formula; case; functional; Sb-N bond length (bond that breaks during the reaction) [Å]; Mayer bond order (MBO) of the Sb–N bond cleaved during the reaction; H-O bond length (bond that breaks during the reaction) [Å]; Mayer bond order (MBO) of the H–O bond cleaved during the reaction; antimony–oxygen distance for the bond that the reaction forms [Å]; Mayer bond order (MBO) of the Sb–O bond created during the reaction
pre-reactive complex of the gas-phase protonolysis reaction Sb(N(CH3)2)3 + CH3OH -> Sb(N(CH3)2)2(CH3O) + HN(CH3)2; singlet state; ωB97X-D3(BJ); 2.05; 0.80; 0.98; 0.91; 4.38; 0.00